DFT results

Task: estimate the DFT-r2SCAN result for tetragonal ordered TlI1.5Br0.5 (space group No. 107).
Answer: atomic volume 42 Å³/atom

Q: What does DFT-r2SCAN give for tetragonal Pd2CuSn (space group No. 139)?
A: The atomic volume is 15 Å³/atom.

Q: What does DFT-r2SCAN give for Ba2HgSbO6 (space group R-3)?
A: The atomic volume is 15 Å³/atom.

Q: What does DFT-r2SCAN give for tetragonal ZrTiGe (space group No. 139)?
A: The atomic volume is 18 Å³/atom.

Task: estimate the DFT (LDA) result for tetragonal Na2Hf2CBi2 (space group No. 139).
Answer: atomic volume 22 Å³/atom

Q: What does DFT-r2SCAN give for trigonal Li2CdSe2 (space group No. 156)?
A: The atomic volume is 21 Å³/atom.

Task: estimate the r2SCAN+rVV10 result for ZnGaBiTe (space group R3m).
Answer: atomic volume 30 Å³/atom

Task: estimate the r2SCAN+rVV10 result for orthorhombic KCu2NbS4 (space group No. 40).
Answer: atomic volume 23 Å³/atom

Task: estimate the DFT-r2SCAN result for rhombohedral CaAl2P2 (space group No. 166).
Answer: atomic volume 21 Å³/atom

Task: estimate the r2SCAN+rVV10 result for orthorhombic RbI3 (space group No. 62).
Answer: atomic volume 43 Å³/atom

Task: estimate the r2SCAN+rVV10 result for rhombohedral Al3CrO4(OH)4 (space group No. 160).
Answer: atomic volume 8 Å³/atom

Task: estimate the DFT-HSE06 result for rhombohedral Pb2InNbO6 (space group No. 146).
Answer: atomic volume 14 Å³/atom

Q: What does r2SCAN+D4 give for orthorhombic La2O(IO3)(IO4) (space group No. 29)?
A: The atomic volume is 15 Å³/atom.

Task: estimate the DFT-HSE06 result for TlAsO3 (space group Pma2).
Answer: atomic volume 19 Å³/atom

Task: estimate the DFT-r2SCAN result for rhombohedral ScZrN2 (space group No. 166).
Answer: atomic volume 12 Å³/atom

Q: What does DFT-r2SCAN give for tetragonal Zr2N (space group No. 141)?
A: The atomic volume is 16 Å³/atom.